Crystal, Space group, System, Theory, Remark, Result, experiment
nickeline (NiAs), -, "+2% biaxial strain in the (10-10) plane, other dimensions held", PET-OMat-S (machine-learned potential), -, lowest zone-centre optic mode frequency (negative when imaginary) 103.1 cm⁻¹, -
δ-TaN, Fm-3m, -, r2SCAN, -, mean carrier speed at the Fermi energy 10.32 10⁵ m/s, -
tetragonal Bi2IrFeO6, "P4mm, tetragonal", -, revPBE, -, density of states within about 0.2 eV of the Fermi energy 0.402 states/eV per atom; spin polarization near EF -44.58 %; largest atomic spin magnetic moment 3.451 μB, -
yuanjiangite (AuSn), -, at 2 GPa, PBE, -, density of states within about 0.2 eV of the Fermi energy 0.327 states/eV per atom; mean carrier speed at the Fermi energy 11.59 10⁵ m/s, -
Mg2Ti3O8, P63mc, on the lattice of Mg2Zr3O8, PBE0, -, calculated energy band gap 4.73 eV, -
orthorhombic YNbO4, "Cmmm, orthorhombic", -, HSE06, -, calculated energy band gap 3.67 eV, YNbO4 (C2/c): optical gap 4.4 eV (luminescence excitation spectrum)
trigonal AlVC2, "P3m1, trigonal", +1% biaxial strain in the (0001) plane, PET-OMat-S (machine-learned potential), -, "strain-induced change in total energy 2.653 meV/atom; average in-plane normal stress (+ tensile, − compressive) 3.656 GPa", -
TiHfCN, P3m1, -, TPSS, -, density of states within about 0.2 eV of the Fermi energy 0.574 states/eV per atom; mean carrier speed at the Fermi energy 3.164 10⁵ m/s, -
cubic Na3LiBr4, "P-43m, cubic", -, PBE, -, cell volume per atom 33.3 Å³/atom, -
rhombohedral HfZrO4, "R-3m, rhombohedral", -, LAK, -, direction-averaged hole mass mh (harmonic mean) 0.727 mₑ, -
tetragonal SrNi2Ge2, "I4/mmm, tetragonal", on the lattice of LaNi2Ge2, r2SCAN, -, density of states within about 0.2 eV of the Fermi energy 0.598 states/eV per atom, -
tetragonal IrNi2Si6, "I4/mmm, tetragonal", -, PBE, -, cell volume per atom 14.1 Å³/atom, -
monoclinic Ta2NbN3, "Cm, monoclinic", -, SevenNet-0 (machine-learned potential), -, cell volume per atom 11.0 Å³/atom, -
tetragonal Ag9InSnSb, "P4mm, tetragonal", +0.8% uniaxial strain along [110], PBE, -, calculated energy band gap 0.00 eV, -
Mo2SeTe3, P3m1, -, rev-vdW-DF2, -, bulk modulus 41 GPa, -
rhombohedral Sr2NF, "R-3m, rhombohedral", -, PBEsol, doubtful, direction-averaged hole mass mh (harmonic mean) 2.830 mₑ, -
In3P2As, P3m1, +0.75% biaxial strain in the (0001) plane, GFN1-xTB (tight binding), -, "strain-induced change in total energy 1.004 meV/atom; average in-plane normal stress (+ tensile, − compressive) 0.791 GPa", -
tetragonal PbCaHf2O6, "P4/mmm, tetragonal", -, MACE-MPA-0 (machine-learned potential), -, formation enthalpy -3.06 eV per atom, -
tetragonal LaYAl2O6, "I-42m, tetragonal", -4.5% uniaxial strain along [001], HSE06, -, calculated lowest direct bandgap 5.545 eV, -
antiperovskite Mn3PdN, Pm-3m, -, PBE, not the ground state, density of states within about 0.2 eV of the Fermi energy 0.830 states/eV per atom; spin polarization near EF 7.14 %; largest atomic spin magnetic moment 2.731 μB, -
Mg3Zn2CdS3Se3, P31m, -, r²SCAN+D4, -, cell volume per atom 23.4 Å³/atom, -
21R-SiC, "R3m, rhombohedral", "+2% biaxial strain in the (0001) plane, other dimensions held", PBEsol, -, calculated lowest direct bandgap 2.805 eV, "unstrained SiC (cubic, F-43m): smallest direct gap 6.0 eV (300 K)"
trigonal Al6N5P, "P3m1, trigonal", -1% biaxial strain in the (0001) plane, r2SCAN, -, "density of states within about 0.4 eV of the Fermi energy 0.062 states/eV per atom; strain-induced change in total energy 2.591 meV/atom; average in-plane normal stress (+ tensile, − compressive) -3.241 GPa", -
rhombohedral MgCuO2, "R-3m, rhombohedral", -, PBEsol, -, cell volume per atom 9.3 Å³/atom, -